- Li3LuAs2 in P-3m1, trigonal: DFT (r2SCAN) volume 16.8 Å³/atom
- NaSbSe2 in C2/c, monoclinic: hybrid DFT (HSE06) volume 27.6 Å³/atom
- YCo2Si2 in I4/mmm: r2SCAN+rVV10 volume 14.3 Å³/atom
- CsSb(BO3)2 in R-3: hybrid DFT (HSE06) volume 14.5 Å³/atom